{"compound": "Mg2Zn2STe2Se", "space_group": "Pm", "method": "HSE06", "remark": "doubtful: it includes the strain energy of another functional's geometry", "energy of mixing from Mg2Zn2STe3 and Mg2Zn2SSe3 in the Pmm2 structure [meV/atom]": 6.687}